crystal & symmetry & case & functional & remark & energy of substitution [eV] \\
\hline
InBP2 & No. 156 & iron at the indium position (site 1 of 2), substituted fraction x = 1/8 & PBEsol & doubtful: the cell isn't fully relaxed & -2.24 \\
RhAgF6 & No. 148 & gold at the silver position, substituted fraction x = 1/4 & r²SCAN & doubtful & 1.20 \\
Pt7Cu & No. 225 & bismuth at the copper position, substituted fraction x = 1/4 & MS1 & doubtful: it includes the strain energy of another functional's geometry & 0.83 \\
ilmenite-type CaSnO3 & - & yttrium at the calcium position, substituted fraction x = 1/8 & SevenNet-l3i5 (machine-learned potential) & - & -0.73 \\
TiNbMoGa & No. 99 & lead at the gallium position, substituted fraction x = 1/8 & OFR2 & doubtful: it includes the strain energy of another functional's geometry & 1.55 \\
WCrMn4 & F-43m & Sb substituting for Cr, 1 in 4 & PBEsol & - & 0.85 \\
Ni3Sn & P63/mmc & Ga substituting for Sn, 1 in 6 & PBEsol & - & -0.24 \\
Cu2GeSSe2 & No. 8 & nitrogen at the sulfur position, substituted fraction x = 1/6 & r2SCAN+D3(BJ) & - & 1.38 \\
Cu3Au-type PdCu3 & - & bismuth at the palladium position, substituted fraction x = 1/8 & PET-OMat-S (machine-learned potential) & - & 1.50 \\
Ca2Au3InAl4 & No. 115 & germanium at the indium position, substituted fraction x = 1/4 & HSE06 & - & -0.15 \\
NbTe4 & C2/c & Bi substituting for Nb, 1 in 6 & HSE06 & doubtful: it includes the strain energy of another functional's geometry & 2.71 \\
rock-salt ScSe & Fm-3m & Ta substituting for Sc, 1 in 16 & LDA & doubtful: it includes the strain energy of another functional's geometry & 3.55 \\
TiNi2Cu & No. 59 & magnesium at the titanium position, substituted fraction x = 1/8 & r²SCAN & - & 1.36 \\
Ti2Ru & No. 123 & gold at the ruthenium position, substituted fraction x = 1/8 & r²SCAN & - & 1.23 \\
B-Ta2O5 & - & selenium at the tantalum position, substituted fraction x = 1/12 & HSE06 & - & 10.10 \\
Zr2CuS4 & No. 141 & zinc at the copper position, substituted fraction x = 1/4 & PBEsol & - & -0.13 \\
Ga6AlAs4Sb3 & No. 1 & tin at the arsenic position (site 2 of 4), substituted fraction x = 1/8 & SevenNet-0+D3(BJ) (machine-learned potential) & - & 0.83 \\
LaZnC & C2/m & Mg substituting for Zn, 1 in 8 & HSE06 & doubtful: it includes the strain energy of another functional's geometry & 0.58 \\
In6AlAs4Sb3 & No. 8 & lead at the indium position (site 3 of 6), substituted fraction x = 1/18 & MACE-MPA-0 (machine-learned potential) & - & 0.82 \\
Na4Ag2PSb & Amm2 & Si substituting for Sb, 1 in 4 & PBEsol & - & 1.85 \\
Ti3FeAl3Si2 & No. 157 & nickel at the silicon position, substituted fraction x = 1/6 & r²SCAN & - & -0.11 \\
15R-SiC & R3m & O substituting for C (site 2 of 5), 1 in 35 & HSE06 & doubtful: it includes the strain energy of another functional's geometry & 0.82 \\
fluorite-type PtAl2 & Fm-3m & Sb substituting for Al, 1 in 16 & r2SCAN+SOC & - & 1.05 \\
InAlBi2 & No. 122 & zinc at the indium position, substituted fraction x = 1/8 & PET-MAD-S 1.6 (machine-learned potential) & - & 0.46 \\
SnGe4 & No. 12 & indium at the tin position, substituted fraction x = 1/6 & LDA & doubtful: it includes the strain energy of another functional's geometry & -0.09 \\
ScInN2 & No. 15 & oxygen at the nitrogen position (next to 3 In and 3 Sc), substituted fraction x = 1/16 & r2SCAN+D3(BJ) & - & -1.87 \\
Zn3SSeTe & No. 6 & arsenic at the tellurium position (site 1 of 2), substituted fraction x = 1/4 & HSE06 & doubtful: it includes the strain energy of another functional's geometry & 1.32 \\
CuInO3 & No. 160 & chlorine at the oxygen position (site 3 of 3), substituted fraction x = 1/21 & optB88-vdW & doubtful: it includes the strain energy of another functional's geometry & 1.30 \\
Ca2AlO4 & No. 139 & cadmium at the aluminum position, substituted fraction x = 1/5 & r²SCAN & doubtful & 7.83 \\
SiO2 & No. 1 & cadmium at the silicon position (site 2 of 4), substituted fraction x = 1/8 & PBEsol & - & 10.23 \\
Ga6AlAs7 & No. 119 & sulfur at the arsenic position (site 4 of 4), substituted fraction x = 1/14 & HSE06 & - & 0.62 \\
NiSi2 & No. 225 & manganese at the silicon position, substituted fraction x = 1/16 & r²SCAN & - & -0.47 \\